Relaxed structures from a DFT study of Pb on Ta's site in Ta2O5 (C2/c)

They can include metastable forms and reference structures, such as a clean host or a free molecule. Learned potentials proposed many of the starting structures, and made any amorphous part.

A periodic cell (O50PbTa19, charge +1), relaxed in r2SCAN with forces of up to 0.14 eV/Å left:
70
Lattice="6.4114 -7.3006 0.0282 -7.7548 -2.4335 5.341 -5.068 -7.3006 -5.3974" pbc="T T T"
Ta -0.791 -13.418 -4.08
Ta -3.636 -10.885 -4.057
Pb -3.667 -6.154 -3.997
O -5.605 -6.982 -3.887
O -1.771 -10.076 -3.395
O -1.838 -14.929 -3.328
O 2.061 -11.751 -2.874
O -4.28 -9.404 -2.893
O -7.157 -9.979 -2.556
O -0.8 -12.402 -2.513
O -0.759 -7.547 -2.529
O -3.304 -11.725 -2.084
O 3.205 -9.35 -1.949
O -3.278 -6.932 -1.934
Ta -1.359 -10.87 -1.468
Ta -4.137 -13.202 -1.353
Ta -7.832 -8.5 -1.45
Ta -1.441 -6.042 -1.415
O 0.333 -5.324 -1.353
O -6.003 -12.824 -1.251
O 0.374 -10.158 -1.288
Ta -4.302 -8.491 -1.292
O -6.085 -7.778 -1.295
Ta 2.14 -10.947 -1.243
Ta 2.094 -6.033 -1.25
O -5.679 -15.891 -0.773
O -8.805 -11.848 -0.764
O -2.45 -9.362 -0.719
O 3.957 -6.924 -0.66
O -2.441 -4.48 -0.681
O -2.611 -14.321 -0.636
O 1.357 -2.681 -0.259
O -4.938 -10.035 -0.189
O -4.94 -5.132 -0.18
O 1.455 -7.543 -0.121
O -7.857 -14.349 0.147
O -1.519 -11.896 0.076
O -7.82 -9.468 0.116
O -1.429 -2.136 0.139
O -1.43 -7.008 0.153
O -10.259 -10.227 0.596
O -3.998 -12.589 0.674
O -3.959 -7.655 0.665
O 2.406 -5.16 0.671
O -3.93 -2.749 0.684
Ta -2.107 -8.554 1.205
O -6.711 -11.685 1.324
Ta -8.486 -10.946 1.259
O -6.745 -6.764 1.293
Ta -8.507 -6.037 1.275
Ta -2.121 -3.665 1.276
Ta -4.966 -10.948 1.404
O -0.338 -9.252 1.366
Ta 1.433 -8.518 1.444
Ta -4.951 -6.113 1.396
O -0.33 -4.331 1.362
O -3.117 -10.076 1.978
O -9.486 -7.567 2.016
O -3.096 -5.211 1.998
O -5.638 -9.472 2.53
O -5.606 -4.578 2.479
O 0.774 -7.018 2.589
O -2.139 -7.59 2.786
O -8.386 -4.987 2.806
O -4.621 -6.948 3.345
O -4.589 -2.098 3.333
Ta -2.728 -6.152 3.943
Ta -2.846 -10.913 3.967
Ta -5.448 -3.688 4.082
O -0.863 -9.955 4.223

A periodic cell (O50PbTa19, charge +1, net moment 2 μB), relaxed in DD-RSH-CAM:
70
Lattice="6.4114 -7.3006 0.0282 -7.7548 -2.4335 5.341 -5.068 -7.3006 -5.3974" pbc="T T T"
Ta -0.79 -13.516 -4.306
Ta -3.593 -10.925 -3.994
O -5.538 -6.856 -4.044
Pb -3.599 -6.157 -3.835
O -1.804 -14.905 -3.355
O -1.761 -10.064 -3.361
O 2.022 -11.828 -2.788
O -4.231 -9.471 -2.789
O -7.211 -9.977 -2.608
O -0.832 -7.537 -2.583
O -0.817 -12.47 -2.539
O -3.175 -11.828 -2.073
O 3.147 -9.406 -2.01
O -3.291 -6.974 -1.884
Ta -7.864 -8.532 -1.488
Ta -1.463 -10.814 -1.393
O -6.096 -7.844 -1.353
Ta -1.436 -6.075 -1.392
Ta -4.231 -13.285 -1.341
O -6.046 -12.748 -1.329
O 0.327 -10.271 -1.319
Ta 2.085 -6.053 -1.269
O 0.33 -5.386 -1.336
Ta 2.124 -10.941 -1.222
Ta -4.341 -8.527 -1.227
O -2.561 -14.311 -0.669
O -8.843 -11.84 -0.718
O 3.957 -6.976 -0.686
O -2.457 -4.525 -0.672
O -2.448 -9.364 -0.647
O -5.025 -14.959 -0.389
O -4.923 -10.023 -0.125
O 1.485 -7.544 -0.121
O -4.929 -5.118 -0.122
O 1.468 -2.694 -0.144
O -7.851 -14.347 0.108
O -1.503 -11.907 0.069
O -7.865 -9.466 0.073
O -1.469 -2.182 0.09
O -1.456 -7.024 0.155
O -3.978 -12.539 0.639
O -10.314 -10.147 0.562
O -3.958 -7.647 0.691
O 2.45 -5.182 0.655
O -3.949 -2.741 0.671
Ta -8.526 -10.943 1.211
Ta -8.528 -6.103 1.19
Ta -2.114 -3.664 1.244
O -6.744 -11.613 1.315
O -0.345 -9.167 1.344
Ta -2.137 -8.505 1.293
O -6.743 -6.74 1.287
Ta -4.971 -10.986 1.439
Ta 1.426 -8.511 1.43
Ta -4.962 -6.086 1.422
O -0.319 -4.276 1.372
O -3.128 -10.068 2.006
O -9.485 -7.59 2.029
O -3.097 -5.199 2.013
O -5.625 -9.485 2.547
O 0.817 -6.984 2.534
O -5.592 -4.62 2.547
O -8.515 -5.118 2.737
O -2.133 -7.559 2.835
O -4.637 -2.081 3.323
O -4.613 -6.97 3.351
Ta -2.757 -10.999 3.887
O -0.999 -10.286 4.014
Ta -2.787 -6.067 3.952
Ta -5.632 -3.622 4.082
